* CuBiSCl₂ in No. 63: rev-vdW-DF2 (remark: doubtful) hole mass (harmonic mean over directions) 1.171 m_e
* Mg₃CrO₄F in No. 140: r²SCAN calculated gap between filled and empty bands at the mesh's k-points, which can be wider than the band gap (0 if under 0.1 eV) 1.29 eV